{"compound": "Hf3Zr3MnSn2", "space_group": "P31m", "method": "AM05", "density of states N(E) averaged over approximately EF ± 0.4 eV [states/eV per atom]": 1.008}
{"compound": "Ti4MoAl3", "space_group": "P4/mmm", "system": "neutral antisite Al on the Mo sublattice, 32-atom supercell", "method": "HSE06", "density of states N(E) averaged over approximately EF ± 0.4 eV [states/eV per atom]": 0.579}
{"compound": "Sn3Te4", "space_group": "R-3m", "method": "rVV10", "density of states N(E) averaged over approximately EF ± 0.4 eV [states/eV per atom]": 0.569}
{"compound": "NbCrN", "space_group": "P4/nmm", "system": "Se substituting for N, 1 in 8", "method": "PBEsol", "density of states N(E) averaged over approximately EF ± 0.4 eV [states/eV per atom]": 0.452}
{"compound": "RhPt2CuNi4", "space_group": "I4/mmm", "method": "r²SCAN", "density of states N(E) averaged over approximately EF ± 0.4 eV [states/eV per atom]": 1.074, "spin polarization P close to the Fermi level [%]": -49.37, "maximum atom-resolved spin moment [μ_B]": 0.843, "mixing enthalpy with respect to I4/mmm RhPt2Cu5 and I4/mmm RhPt2Ni5 [meV per atom]": 6.958}
{"compound": "Sc4FeCo3", "space_group": "I4/mmm", "system": "Rh atom occupying a Co lattice site (site 1 of 2), 1 in every 12 substituted", "method": "AM05", "density of states N(E) averaged over approximately EF ± 0.4 eV [states/eV per atom]": 0.881}
{"compound": "RhNi4CuAl6", "space_group": "Amm2", "system": "neutral H in an interstitial position, 24-atom supercell", "method": "optB86b-vdW", "density of states N(E) averaged over approximately EF ± 0.4 eV [states/eV per atom]": 0.353}
{"compound": "Rh2Al5", "space_group": "P63/mmc", "system": "Mg atom occupying an Al lattice site (next to 8 Al and 4 Rh), 1 in every 20 substituted", "method": "OFR2", "density of states N(E) averaged over approximately EF ± 0.4 eV [states/eV per atom]": 0.250}
{"compound": "Ta9Zn2Pd25", "space_group": "C2", "system": "far pair", "method": "rev-vdW-DF2", "density of states N(E) averaged over approximately EF ± 0.4 eV [states/eV per atom]": 0.455}
{"compound": "NbWRuCo5", "space_group": "Pmm2", "system": "neutral vacancy on the Nb sublattice, 32-atom supercell", "method": "HSE12s", "density of states N(E) averaged over approximately EF ± 0.4 eV [states/eV per atom]": 0.372}
{"compound": "Ti2NbRu6Al3", "space_group": "P-3m1", "method": "r²SCAN", "density of states N(E) averaged over approximately EF ± 0.4 eV [states/eV per atom]": 0.666}
{"compound": "Y2ZnAuAl4", "space_group": "Pm", "method": "BEEF-vdW", "density of states N(E) averaged over approximately EF ± 0.4 eV [states/eV per atom]": 0.443}
{"compound": "Cu3AuIn5Sn3", "space_group": "Cm", "method": "PBEsol", "density of states N(E) averaged over approximately EF ± 0.4 eV [states/eV per atom]": 0.339, "mixing enthalpy with respect to I-42m Au4In5Sn3 and I-42m Cu4In5Sn3 [meV per atom]": 4.632}
{"compound": "Hf3NbAl8", "space_group": "R3m", "system": "neutral vacancy on the Hf sublattice (next to 12 Al and 4 Hf), 48-atom supercell", "method": "PBEsol", "density of states N(E) averaged over approximately EF ± 0.4 eV [states/eV per atom]": 0.429}
{"compound": "Hf3Te2", "space_group": "I4/mmm", "system": "K atom occupying a Hf lattice site (13-fold site), 1 in every 15 substituted", "method": "r²SCAN+rVV10", "density of states N(E) averaged over approximately EF ± 0.4 eV [states/eV per atom]": 0.469}
{"compound": "Y6Se2S3", "space_group": "C2/m", "system": "La atom occupying an Y lattice site (next to 6 S), 1 in every 18 substituted", "method": "HSE03", "density of states N(E) averaged over approximately EF ± 0.4 eV [states/eV per atom]": 0.529}
{"compound": "D022 VPd3", "space_group": "I4/mmm", "system": "In atom occupying a Pd lattice site (site 2 of 2), 1 in every 24 substituted", "method": "r²SCAN", "density of states N(E) averaged over approximately EF ± 0.4 eV [states/eV per atom]": 0.809, "spin polarization P close to the Fermi level [%]": 43.60, "maximum atom-resolved spin moment [μ_B]": 1.634}
{"compound": "CaHf3N4", "space_group": "P63/mmc", "method": "PBEsol", "density of states N(E) averaged over approximately EF ± 0.4 eV [states/eV per atom]": 0.237}
{"compound": "SrBiAs", "space_group": "Cmcm", "method": "rVV10", "remark": "doubtful", "density of states N(E) averaged over approximately EF ± 0.4 eV [states/eV per atom]": 0.367}
{"compound": "Ti2Ge", "space_group": "P4/nmm", "system": "neutral native Ti interstitial, 24-atom supercell", "method": "LDA", "density of states N(E) averaged over approximately EF ± 0.4 eV [states/eV per atom]": 0.924}
{"compound": "TaW3Mo2", "space_group": "P4/mmm", "method": "HISS", "density of states N(E) averaged over approximately EF ± 0.4 eV [states/eV per atom]": 0.317}
{"compound": "Y3Mn2Ge7", "space_group": "P2/m", "system": "neutral vacancy on the Mn sublattice, 24-atom supercell", "method": "r²SCAN", "density of states N(E) averaged over approximately EF ± 0.4 eV [states/eV per atom]": 0.493, "spin polarization P close to the Fermi level [%]": -27.48, "total magnetization of the cell [μ_B]": 8.539, "maximum atom-resolved spin moment [μ_B]": 3.266}
{"compound": "MgMoRh2", "space_group": "P4/mmm", "system": "neutral antisite Rh on the Mo sublattice, 32-atom supercell", "method": "r²SCAN", "density of states N(E) averaged over approximately EF ± 0.4 eV [states/eV per atom]": 0.611}
{"compound": "NbW2Se6", "space_group": "Cm", "method": "r²SCAN", "density of states N(E) averaged over approximately EF ± 0.4 eV [states/eV per atom]": 0.359}
{"compound": "MnCoP6", "space_group": "C2/m", "system": "neutral P interstitial, 32-atom cell", "method": "r²SCAN", "density of states N(E) averaged over approximately EF ± 0.4 eV [states/eV per atom]": 0.214, "spin polarization P close to the Fermi level [%]": -67.60, "total magnetization of the cell [μ_B]": 4.847, "maximum atom-resolved spin moment [μ_B]": 2.498}
{"compound": "cubic perovskite BaNbO3", "space_group": "Pm-3m", "method": "optPBE-vdW", "remark": "doubtful", "density of states N(E) averaged over approximately EF ± 0.4 eV [states/eV per atom]": 0.296}
{"compound": "Co5Pd", "space_group": "P-3m1", "system": "Pt substituting for Pd, 25% Pt", "method": "WC", "density of states N(E) averaged over approximately EF ± 0.4 eV [states/eV per atom]": 0.993, "spin polarization P close to the Fermi level [%]": -48.01, "total magnetization of the cell [μ_B]": 33.52, "maximum atom-resolved spin moment [μ_B]": 1.805}
{"compound": "BaLaMn2S5", "space_group": "P4/mmm", "system": "P atom occupying a S lattice site (site 2 of 2), 1 in every 20 substituted", "method": "r²SCAN", "remark": "not the ground state", "density of states N(E) averaged over approximately EF ± 0.4 eV [states/eV per atom]": 0.171, "spin polarization P close to the Fermi level [%]": 89.84, "total magnetization of the cell [μ_B]": 35, "maximum atom-resolved spin moment [μ_B]": 4.096}
{"compound": "SrPt3Si2", "space_group": "P63/mmc", "system": "neutral O in an interstitial position, 36-atom supercell", "method": "r²SCAN+rVV10", "remark": "doubtful", "density of states N(E) averaged over approximately EF ± 0.4 eV [states/eV per atom]": 0.403}
{"compound": "FeGa4Al", "space_group": "I4/mcm", "method": "r²SCAN", "density of states N(E) averaged over approximately EF ± 0.4 eV [states/eV per atom]": 0.387, "spin polarization P close to the Fermi level [%]": -33.24, "maximum atom-resolved spin moment [μ_B]": 1.706}
{"compound": "CaZn4Ge3", "space_group": "P4/mmm", "system": "Al atom occupying a Ge lattice site (5-fold site), 1 in every 12 substituted", "method": "PBEsol", "density of states N(E) averaged over approximately EF ± 0.4 eV [states/eV per atom]": 0.207}
{"compound": "SrCaAg2", "space_group": "Pmma", "system": "neutral Ca vacancy, 32-atom cell", "method": "PBEsol", "density of states N(E) averaged over approximately EF ± 0.4 eV [states/eV per atom]": 0.548}